Calculated properties

At the r2SCAN+D4 level, Hf$_2$ThS$_6$ (No. 162) (element: S) shows a S vacancy formation energy E$_{vac}$ at the surface of 4.51 eV.